According to DFT (PBEsol), CdHg$_{2}$Se$_{3}$ (Imm2, orthorhombic) has a bulk modulus K of 52 GPa.